{"compound": "Cs4ZnSbCl3", "space_group": "Pmn21", "method": "a calculation of effective masses (r2SCAN on HSE06's structure, without spin-orbit coupling)", "mean m* of the heavier charge carrier (r²SCAN) [mₑ]": 0.30}